{"formula": "carbon substituting for oxygen together with added hydrogen near the amorphous HfO2/amorphous InGa3Zn2O8 interface", "case": "a-InGa3Zn2O8 side of interface 1, d = 1.9 Å", "xc": "HSE06", "remark": "one site in one model; this method missed its lab check", "isotropic hyperfine constant a_iso for C-13 on the atom carrying the most spin, charge state 0 [MHz]": 111.5}